DFT results

We ran r2SCAN with semicore states on an O atom (bonded to 2 Ga and 2 Zn at 1.88 to 2.28 Å) in In-Ga-Zn oxide (amorphous, 1:3:6 metal atomic ratio) (defect-free, quenched sample 6) (remark: such values missed their lab check; a learned potential made the glass) and found that its C_Q (e²qQ/h) of ¹⁷O is -2.70 MHz.
We ran r2SCAN+rVV10 on one Ne atom on free-standing 1H-MoSe₂ monolayer doped with one O on an upper-face Se site (remark: r2SCAN+rVV10 missed its lab check on the few such cases measured) and found that its adsorption energy E_ads (upper-face physisorbed state, negative if bound) is -0.085 eV.
When an O-vacancy center (2 adjacent O exchanged for 2 N) near the interface in model 2 of the all-amorphous SiO₂-on-InGaZnO₄ heterostructure (1.3 Å into the amorphous InGaZnO4 from interface 2) is calculated with r2SCAN (remark: one site in one model; the glass itself may hold the carrier; the defect moves or rebonds away from this site; includes a wider rearrangement of the stack; an unsure charge correction; the same calculation in HSE06 missed its lab check), the E_t − E_v (+6/+5), a-InGaZnO₄ is 0.64 eV and the E_t − E_v (+5/0), a-InGaZnO₄ is 0.94 eV.
We ran DD-r2SCAN on the P–P complex (P(Si)–P(Si)) in beta-Si₃N₄ (net spin 1 μB at charge +1 and 0 μB at charge 0, in a metastable form at charge +1) (remark: it has rearranged away from the named sites; one charge is never the lowest (negative U); such barriers missed their lab check, and real ones can be far lower) and found that its Marcus barrier for conduction-band electron capture by the +1 charge state is 1.66 eV and its Marcus activation energy for hole capture by the defect in charge state 0 is 0.13 eV.
We ran DD-r2SCAN on the Ga–Ga complex (Ga(Si)–Ga(Si)) in Si-I (net spin 0 μB at charge 0 and 1 μB at charge -1) (remark: such values missed their lab check) and found that its Franck–Condon shift d_FC in charge state 0, from the geometry of charge state -1 is 0.19 eV, its HR factor, q = 0, starting at the q = -1 geometry is 13, its effective phonon energy ħΩ in charge state 0, along the 0/-1 configuration coordinate is 15 meV, its Franck–Condon shift d_FC in charge state -1, from the geometry of charge state 0 is 0.32 eV, its HR factor, q = -1, starting at the q = 0 geometry is 14 and its effective phonon energy ħΩ in charge state -1, along the 0/-1 configuration coordinate is 23 meV.
When a Co interstitial defect in cubic GaAs (charge +1, 2 unpaired electrons, no free-carrier scattering, 1e20 defects/cm³) is calculated with r2SCAN + T-matrix and Boltzmann transport (remark: this method missed its lab check on dopants that give free carriers; the defect's scattering is probably a little low; leaves out scattering by the defect's spin or reorientation), the loss of lattice thermal conductivity (LTC) at 300 K is 27 % and the Δ(1/κ) at 300 K is 8.6 m K/kW.
When the S–Be complex (S(C)–Be(Si)) in 4H-SiC (4H polytype, charge +1, spin 1/2, on the hexagonal site of Si and the quasi-cubic site of C, about C1 symmetry, nucleus: Si with 4 C at 1.87 to 1.89 Å, 1.87 Å from the atom with the most spin, the higher in isotropic coupling's size of 2 such) is calculated with r2SCAN on HSE06 geometries, the net spin within the atom's Voronoi cell is 0.001 electrons.
We ran r2SCAN ΔSCF on r2SCAN+rVV10 geometries on a Cl atom (in CH3AlCl; bonded to Al; accepting an H bond from O) of the adsorbed product of the step O-H* + AlMe2Cl → O-AlMeCl* + CH4 on amorphous Ta₂O₅ bearing 4.7 OH groups per square nanometer (coverage 0.79 per nm²) (remark: its lab check passed, but had no case like this; one small patch, and a learned potential made the glass; the surface is metastable, as it has a lower form; the product may have lower forms) and found that its BE(Cl 2p3/2) relative to E_vac of the surface prior to adsorption (single-line experimental calibration) is 203.07 eV.
When the reaction GeCl2(g) + Cl* → GeCl3* (insertion in a surface bond) at a surface Ge atom on Ge(110):Cl (1.36 nm² cell) is calculated with HSE06-D3(BJ)//r2SCAN+rVV10 (remark: not checked against measurements; includes the strain of a crowded layer), the E_ads before reaction (negative = bound) is -0.49 eV and the reaction energy from separated reactants to product is 0.50 eV.
We ran HSE06 on carbon substituting for silicon with added fluorine close to the interface of SiO₂ with the (0001) and (000-1) faces of 4H-SiC (0.8 Å into the 4H-SiC from interface 1, the Si face, (0001), of 4H-SiC against SiO2) (remark: one site in one model; includes a wider rearrangement of the stack; not checked against measurements) and found that its F binding energy E_b (vs. free atom, positive = bound, E_F at the 4H-SiC VBM) is 5.41 eV.
We ran PBE0-D3(BJ)/SMD//B3LYP-D4 on the SiF₃-Si(SiH₃)₂GeH₃/HF₂⁻ etch reaction (SiGe cluster model, Si-Si bond breaking, aqueous) (3 further explicit waters, etchant at 1 mol/L, associative path) (remark: this method missed its lab check) and found that its effective activation Gibbs energy at 25 °C (maximum rise above the lowest preceding minimum, reactants included) is 34.5 kJ mol⁻¹ and its base-10 logarithm of the per-bond Eyring rate in s⁻¹ at 25 °C and an etchant concentration of 1 mol L⁻¹ is 6.7.
We ran harmonic transition-state theory on optB88-vdW//rev-vdW-DF2 on the surface reaction Si₃H₈* → SiH₃SiH₂* + SiH₃* on the Si termination of HfSi(210) indexed with b < c < a (remark: the same calculation in rev-vdW-DF2 missed its lab check on barriers) and found that its log10 of the reactive sticking probability at 300 °C is 0.0.
We ran rev-vdW-DF2 on the band of the rock of CH3 bonded to C (mixed with the twist of CH2 bonded to C and Zn; the higher in wavenumber of 2 such; one mode per cell) at the reacting site after the step O-H* + ZnEt2 → O-ZnEt* + C2H6 on amorphous InGaZnO₄ slab bearing 6.9 OH per square nanometer of surface (1.2 nm² cell) (remark: not checked against measurements; one small patch, and a learned potential made the glass; the product may have lower forms) and found that its out-of-plane IR intensity per cell is 0.0 km/mol.
When an N atom (bonded to H and 2 C, and to Ta of the surface) of intact adsorbed HNMe2 on bare, distorted (100) surface of cubic TaN (coverage 0.65 per nm²) is calculated with RPBE ΔSCF on r2SCAN+rVV10 geometries (remark: not checked against measurements; the thin slab distorts; the surface is metastable, as it has a lower form; the slab is probably too thin, so it may be 0.4 eV off), the core-level N 1s binding-energy shift (relative to N bonded to H and 2 C in gaseous HNMe2, after adding the adsorbate-free surface's work function) is -0.52 eV.
We ran RPBE//rev-vdW-DF2 on CH₃OH on the (211) surface of iridium precovered with 1.8 CH₂CHCH₂ species per nm² (1.09 nm² cell) (remark: the same calculation in rev-vdW-DF2 missed its lab check on clean surfaces) and found that its surface binding energy of the adsorbate, E_b (negative if bound) is 0.02 eV and its change in adsorption energy relative to the clean surface (positive = weaker binding) is 0.29 eV.
We ran HSE06 on r2SCAN geometries on the O atom (of those within 4 Å) whose 1s level changes most at an O vacancy (charge 0) in amorphous In-Ga-Zn oxide (In:Ga:Zn = 10:1:1) (remark: such values missed their lab check; a learned potential made the glass; some sites may ionize in a larger cell; some sites aren't minima in HSE06; some sites include a lasting rearrangement of the glass) and found that its mean absolute value of C_Q(O-17) over the 8 sites bonded to 4 In is 2.55 MHz.
We ran r2SCAN+rVV10 on Mg_5/W₂N(001), tetragonal β-Mo₂N prototype, unterminated (unreacted with the surface) (remark: this method missed its lab check; a larger cell may hold a lower, longer shape; the program warned about an electronic state; the slab's magnetism may be an artefact; the surface is metastable, as it has a lower form) and found that its heaped or upright minus flat-lying energy difference is 1.40 eV.
When the gas-phase abstraction Pt(CH3)2(cod) + O → Pt(CH2)(CH3)(cod) + OH (cod: 1,5-cyclooctadiene) is calculated with transition-state theory with Eckart tunneling on PBE0-D3(BJ)//ωB97X-D3(BJ) (remark: not checked against measurements), the log10 rate constant (cm3 molecule-1 s-1, 100 °C, high-P limit) is -10.5, the log10 rate constant (cm3 molecule-1 s-1, 200 °C, high-P limit) is -10.8, the log10 rate constant (cm3 molecule-1 s-1, 300 °C, high-P limit) is -11.0 and the log10 rate constant (cm3 molecule-1 s-1, 400 °C, high-P limit) is -11.1.
When CO_ads → C_ads + O_ads on Mo(110) (F precoverage = 10.7 nm⁻²) (1.12 nm² cell) is calculated with r2SCAN+rVV10//rev-vdW-DF2 (remark: the same calculation in rev-vdW-DF2 missed its lab check on clean surfaces' barriers; the layer has a lower arrangement that the search missed; any barrier to entering the layer is left out), the apparent activation energy relative to the gas-phase reactant is -0.64 eV.
We ran r2SCAN ΔSCF on r2SCAN+rVV10 geometries on a C atom (bonded to O and 2 C, and to Pt of the surface; C-O 1.36 Å, C-C 1.49 to 1.53 Å, C-surface Pt 2.11 Å) of intact adsorbed hexafluoroacetylacetone (enol) on bare Pt(111) (coverage 0.94 per nm²) (remark: not checked against measurements) and found that its core-level C 1s binding-energy shift (relative to C bonded to O and 2 C in gaseous Hhfac, 1.23, 1.43 and 1.54 Å from its heavy neighbours, after adding the adsorbate-free surface's work function) is -3.15 eV, its initial-state part of the C 1s shift (relative to C bonded to O and 2 C in gaseous Hhfac, 1.23, 1.43 and 1.54 Å from its heavy neighbours, after adding the adsorbate-free surface's work function) is 0.00 eV and its final-state (screening) part of the C 1s shift (relative to C bonded to O and 2 C in gaseous Hhfac, 1.23, 1.43 and 1.54 Å from its heavy neighbours, after adding the adsorbate-free surface's work function) is -3.15 eV.
When a vacuum-separated HfO₂ (001) slab containing 2 cation layers and constructed from the monoclinic structure (space group P21/c) (with 2 × (O replaced by 2 F) on each face per 26 Å² cell) is calculated with HSE06 on r2SCAN+rVV10 geometries (remark: not checked against measurements; the bare film is only metastable), the ΔE per O → 2 F exchange vs. the bare slab (HF in, H₂O out, negative if favorable) is -2.334 eV and the IP − IP_bare (each from the bulk valence band edge and averaged over both faces) is 2.36 eV.
When Fe on the Y site in bixbyite Y₂O₃ (charge -1, spin 2, on the Y site with 6 O at a mean 2.28 Å, about Ci symmetry, nucleus: Fe with 6 O at 2.22 to 2.31 Å, part of the defect and with the most spin) is calculated with HSE06, the net spin within the atom's Voronoi cell is 3.767 electrons, the atomic s spin population ρ_s (PAW sphere) is 0.015 electrons, the p-orbital spin population in the atom's PAW sphere is 0.012 electrons and the d-projected spin magnetization within the atom's PAW sphere is 3.684 electrons.
When the etch step (*O)3SiCl + HCl(g) + H2O(g) → (*O)2SiCl2 + *OH + H2O(g) (HCl breaking the Si-O back bond, with H2O as the proton's relay) on α-cristobalite SiO₂(101) with a surface Cl concentration of 4.9 × 10¹⁴ atoms/cm² (1.63 nm² cell) is calculated with HSE06-D3(BJ)//r2SCAN+rVV10 with a ωB97M-V cluster correction (remark: not checked against measurements; a better way to the gas may need less), the desorption energy of the gas-phase product is 0.41 eV.
When the reaction Si-O + NH3 → Si-NH2 + H-O of one molecule with one Si-O bond in Si₃₀B₈O₇₂ glass (a borosilicate with cation ratio B:Si = 4:15) (at one 1.61 Å bond picked as typical, with the attacked Si bonded to 4 O, and the leaving O to 2 Si at an angle of 153° to the bond, at the transition state) is calculated with r2SCAN+rVV10 (remark: the glass is a bond-switching model), the Bader charge on the attacked Si atom is 3.22 e, the net atomic charge of the leaving O from Bader analysis is -1.51 e, the Bader charge on the N atom of the molecule is -1.52 e and the QTAIM charge of the transferred H atom is 0.59 e.